DFT results

formula & symmetry & theory & result \\
\hline
Co$_3$Ni$_2$Rh & #189 & r2SCAN+rVV10 & density ρ 9.86 g cm⁻³; cohesive energy per atom 5.12 eV/atom; electronic DOS g(E$_F$) 0.44 per eV per atom \\
CrSeI & #216 & r2SCAN+rVV10 & formation energy per atom -0.73 eV/atom \\
PbThBr$_6$ & #148 & r2SCAN+rVV10 & magnetic moment per atom 0.00 μ_B/atom \\
CuGaBr$_4$ & #82 & r2SCAN & density ρ 4.21 g cm⁻³; E$_{hull}$ (compound itself excluded from the hull) -39 meV/atom; cohesive energy per atom 2.79 eV/atom \\